Computed values

At the r²SCAN+rVV10 level, Cl adatom defect on a suspended 1T-HfS2 monolayer (remark: such values missed their lab check) shows a transition level above valence band (+1/-1) of 0.59 eV, a transition level below conduction band (+1/-1) of 1.04 eV and a transition level relative to the vacuum level (+1/-1) of -6.12 eV.

At the DD-r²SCAN level, Cl on O's site next to N on O's site in β-Ga2O3 (C2/m) (in its lowest form at each charge) (remark: the pair may not be bound; its two charges lie on unlike sites or axes; not checked against measurements) shows a transition level above valence band (+2/+1) of 1.68 eV, a pressure coefficient of the transition level's height above the valence band (+2/+1) of -16 meV/GPa and a pressure coefficient of the transition level's depth below the conduction band (+2/+1) of 60 meV/GPa.

According to HSE06, a La-for-Si substitution (La_Si) in ZrSiO4 (I41/amd) (remark: less sure for a partly filled d or f shell; a charge may not be stable; the host's gap may be too narrow; not checked against measurements) has a transition level above valence band (+3/+2) of 0.63 eV, a transition level below conduction band (+3/+2) of 5.82 eV, a transition level above valence band (+2/+1) of 0.68 eV and a transition level below conduction band (+2/+1) of 5.77 eV.

According to HSE06, substitutional Co (Co_Si) in diamond cubic Si (Fd-3m) (total spin moment of 2 μB in the -1 charge state and 3 μB in the -2 charge state) has a transition level above valence band (-1/-2) of 0.92 eV and a transition level below conduction band (-1/-2) of 0.22 eV. As measured, Si (Fd-3m) has a defect level below the conduction band of 0.53 eV (for Co, acceptor, Co2- level).